Simulation summary

wurtzite-structure ZnS with 33.3% of its cation sites occupied by Ca, stress-free, one quasi-random Zn32Ca16S48 cell, uniform polarization reversal through the layered hexagonal structure / HSE06 on r2SCAN+rVV10 geometries / calculated E_gap (at the transition state) 2.9 eV
polar orthorhombic (Pca21) Hf₀.₅Zr₀.₅O₂ with Al on 6.25% of the cation sites and H on 3.12% of the anion sites, stress-free, one quasi-random Hf15Zr15Al2O62H2 cell, uniform polarization reversal with the polar and spacer layers swapping roles / HSE06 on r2SCAN+rVV10 geometries (remark: the band's highest image may be no saddle) / calculated E_gap (at the transition state) 5.9 eV
polar o-HfO₂ co-doped on the cation sublattice with Si (3.12%) and Sn (3.12%), stress-free, one quasi-random Hf30SiSnO64 cell, uniform polarization reversal through the tetragonal structure / HSE06 on r2SCAN+rVV10 geometries (remark: the tetragonal structure is distorted) / calculated E_gap (at the transition state) 5.7 eV
Hf₀.₅Zr₀.₅O₂ + 12.5 at.% Ce (cation basis), orthorhombic Pbca, antipolar, clamped to the polar phase's (111) plane at -2% biaxial strain, in its own lowest orientation, one quasi-random Hf14Zr14Ce4O64 cell / r2SCAN+rVV10 (remark: not checked against measurements) / calculated E_gap (counting any defect levels) 2.5 eV
calcium-doped ZnO, hexagonal BN-like polymorph with planarity enforced, 25% cation-site doping, clamped to the wurtzite phase's (0001) plane at +3% biaxial strain, one quasi-random Zn36Ca12O48 cell / GGA-PBEsol (remark: the same calculation in HSE06 missed its lab check) / calculated E_gap (counting any defect levels) 1.6 eV
Ti-substituted Pca2₁ HfO₂, 12.5% of cation sites, (001) film at 0% biaxial strain, one quasi-random Hf28Ti4O64 cell, lowest unconstrained path found for polarization reversal in 32 formula units / HSE06 on r2SCAN+rVV10 geometries / calculated E_gap (at the transition state) 4.6 eV
Y,P co-doped antipolar orthorhombic Pbca Hf₀.₅Zr₀.₅O₂ with 3.12% Y and 3.12% P on the cation sites, stress-free, one quasi-random Hf15Zr15YPO64 cell / r2SCAN meta-GGA (remark: not checked against measurements) / calculated E_gap (counting any defect levels) 4.3 eV
wurtzite ZnO with Zr on 4.17% of the cation sites and compensating vacancies on 4.17% of the cation sites, stress-free, one quasi-random Zn44Zr2O48 cell / HSE06 on r2SCAN+rVV10 geometries (remark: this method missed its lab check) / calculated E_gap (counting any defect levels) 2.3 eV
wurtzite ZnO with Ca on 50% of the cation sites, stress-free, one quasi-random Zn24Ca24O48 cell / HSE06 hybrid DFT (remark: this method missed its lab check) / calculated E_gap (counting any defect levels) 3.5 eV
wurtzite-type AlN with zinc substituted on 16.7% and hafnium on 16.7% of the cation sites, (0001) film at -3% biaxial strain, one quasi-random Al32Zn8Hf8N48 cell, uniform polarization reversal through the layered hexagonal structure / HSE06 on r2SCAN+rVV10 geometries / calculated E_gap (at the transition state) 3.2 eV
polar orthorhombic (Pca21) HfO2 with Er on 6.25% of the cation sites and compensating vacancies on 1.56% of the O sites, clamped to the polar phase's (111) plane at 0% biaxial strain, in its own lowest orientation, one quasi-random Hf30Er2O63 cell / r2SCAN meta-GGA (remark: not checked against measurements; 4f levels left out) / calculated E_gap (counting any defect levels) 3.9 eV
wurtzite-type AlN with calcium substituted on 12.5% and tin on 12.5% of the cation sites, stress-free, one quasi-random Al36Ca6Sn6N48 cell, lowest unconstrained path found for polarization reversal in 48 formula units / HSE06 on r2SCAN+rVV10 geometries / calculated E_gap (at the transition state) 2.5 eV